Calculated properties

yttrium tritelluride in Cmcm | vdW-DF-C09 | density of states within about 0.2 eV of the Fermi level: 0.240 states/eV per atom
CaCuO2 in P4/mmm | PBEsol | density of states within about 0.2 eV of the Fermi level: 0.177 states/eV per atom | mean Fermi velocity: 6.650 10⁵ m/s | shear modulus (Hill average): 71.32 GPa | Young's modulus (Hill average): 181.9 GPa | elastic constant C11: 330.1 GPa | elastic constant C12: 158.6 GPa